Computed values

DFT-r2SCAN gives a (20-21) slab of Mg₂Zn (space group P6₃/mmc) an E_surf of 0.64 J/m^2.

DFT-r2SCAN predicts that a (10-14) slab of Ra₃Sn₂Te₆ (space group R-3c) has an E_surf of 0.27 J/m^2.